Calculated properties

formula & symmetry & case & method & remark & overall reaction energy per removed atom [eV] \\
\hline
bulk crystalline MgCl2 & R-3m & etch reaction MgCl2(s) + THF(g) → MgCl2(THF)(g) & r2SCAN+rVV10 & - & 1.35 \\
a-Al2O3 with 7.2 F/nm² & - & reaction Al* + 3 F* + 3 Hhfac(g) → Al vacancy + Al(hfac)3(g) + 3 HF(g) at a top Al atom (originally bonded to 2 O and 2 F), 1.11 nm² surface cell & RPBE//r2SCAN+rVV10 & r2SCAN+rVV10 missed its lab check on which materials etch; one patch of a glass that a learned potential made; the surface is metastable, as it has a lower form & 1.29 \\
fluorinated β-Ga2O3(010) with 11.6×10¹⁴ F/cm² & - & reaction Ga* + 3 F* + 2 HI(g) → Ga vacancy + GaFI2(g) + 2 HF(g) at a top Ga atom (originally bonded to 3 F and 2 O), 1.37 nm² surface cell & HSE06-D3(BJ)//r2SCAN+rVV10 & r2SCAN+rVV10 missed its lab check on which materials etch; the surface is metastable, as it has a lower form & 2.96 \\
bulk crystalline ZnF2 & P42/mnm & etch reaction ZnF2(s) + 2 NH3(g) → ZnF2(NH3)2(g) & RPBE//r2SCAN+rVV10 & only r2SCAN+rVV10 has a lab check's verdict & 0.10 \\
bulk crystalline HfF4 & C2/c & etch reaction HfF4(s) + 4 HCl(g) → HfCl4(g) + 4 HF(g) & rev-vdW-DF2//r2SCAN+rVV10 & only r2SCAN+rVV10 has a lab check's verdict & 2.81 \\
AlOF in the amorphous phase & - & reaction Al* + 3 F* + 2 HI(g) → Al vacancy + AlFI2(g) + 2 HF(g) at a top Al atom (originally bonded to 4 F and 2 O), surface: rebuilt, cell area: 1.39 nm² & RPBE//r2SCAN+rVV10 & r2SCAN+rVV10 missed its lab check on which materials etch; one site of one small amorphous model & 3.59 \\
fluorinated wurtzite ZnO(10-10), with 11.9 F per nm² & - & reaction Zn* + 2 F* + HCl(g) → Zn vacancy + ZnFCl(g) + HF(g) at a top Zn atom (originally bonded to 4 F and 1 O), 1.34 nm² cell & HSE06-D3(BJ)//r2SCAN+rVV10 & r2SCAN+rVV10 missed its lab check on which materials etch; the surface is metastable, as it has a lower form & 1.86 \\
fluorinated (-111) surface of monoclinic ZrO2 with 18.0 F atoms per nm² & - & reaction Zr* + 4 F* + SiBr4(g) → Zr vacancy + ZrF3Br(g) + SiFBr3(g) at a top Zr atom (originally bonded to already come out onto the surface, 6.4 Å from its site, and has 6 F), surface: rebuilt, cell area: 1.33 nm² & RPBE//r2SCAN+rVV10 & r2SCAN+rVV10 missed its lab check on which materials etch; the surface has many rebuilt forms, and lower ones may exist; the surface is metastable, as it has a lower form & 0.67 \\